Computed values

Q: What does DFT-PBEsol give for neutral antisite Br on the Cl sublattice (Br_{Cl}) in a sheet of ordered BiOCl0.5Br0.5 (in-plane strain ε_xx = ε_yy = -2%, 24 atoms per cell)?
A: The EA is 4.5 eV.

Q: What does DFT-PBEsol give for a (100) film of TiVAl2 (about 8 Å thick ({110} on the underlying tetragonal axes), with Tl for the outermost Al) (remark: doubtful)?
A: The magnetic moment per atom is 0.0 μB/atom.

Q: What does DFT-r2SCAN give for Sn4SbP2 (R-3m)?
A: The elastic modulus C33 is 81.06 GPa, the elastic modulus C44 is 35.32 GPa, the Poisson's ratio (Voigt–Reuss–Hill average) is 0.244, the polycrystalline longitudinal elastic wave velocity v_l is 3.917 km s⁻¹, the polycrystalline shear wave velocity is 2.279 km s⁻¹ and the elastic-constant Debye temperature T_D is 256.4 K.

Q: What does r²SCAN+rVV10 give for La3Fe2N3P2 (I4/mmm)?
A: The near-Fermi-level density of states (DOS, window half-width ≈ 0.2 eV) is 0.391 states/eV per atom.

Task: estimate the DFT-r2SCAN result for the (001) surface of Au4Cu4Ge (I4/mmm) (5.7 Å film).
Answer: mean nearest-neighbor separation 2.615 Å, film thickness measured between the outermost atomic centers 3.836 Å and closest atom–atom distance 2.486 Å

Task: estimate the DFT-r2SCAN result for Ir substituting for Nb (Ir_{Nb}) in Ba2LaNbO6 (barium lanthanum niobium oxide) (C2/m) (1 in every 4 substituted) (remark: doubtful).
Answer: calculated maximum gap around the Fermi energy 1.653 eV

Task: estimate the DFT-r2SCAN result for a neutral Se vacancy (V_{Se}) in a sheet of ordered GaTe0.5Se0.5 (supercell size: 32 atoms).
Answer: EA 4.6 eV

Task: estimate the HISS result for the (11-20) surface of ilmenite-type zinc metasilicate (9.5 Å slab).
Answer: calculated VBM–CBM gap 5.8 eV

Q: What does DFT-HSE06 give for ordered Si0.75Ge0.25O2 (P2_12_12)?
A: The average nearest-neighbor distance around Ge (CN = 4) is 1.723 Å.

Task: estimate the DD-r²SCANH result for HfTi2SiO8 (P2/m).
Answer: calculated maximum gap around the Fermi energy 3.787 eV and calculated electronic gap between occupied and empty levels 3.787 eV

Task: estimate the DFT-PBEsol result for the (101) surface of Nb2VSi2 (P4/mbm) (12.4 Å film).
Answer: calculated VBM–CBM gap 0.0 eV

Q: What does optB88-vdW give for the (1 1 0) surface of intermetallic V2Ir3Zn (P4/mmm) (7.9 Å slab)?
A: The near-Fermi-level density of states (DOS, window half-width ≈ 0.2 eV) is 1.031 states/eV per atom.